compound  symmetry  method  density [g/cm³]  energy relative to the most stable decomposition products [meV per atom]  cohesive energy (E_coh) [eV/atom]
Cu2 Hg1 S2 Se2 Sn1  C2, monoclinic  DFT (r2SCAN)  6.05  20  3.17
Sc3GaO6  R-3  DFT (r2SCAN)  4.39  11  6.58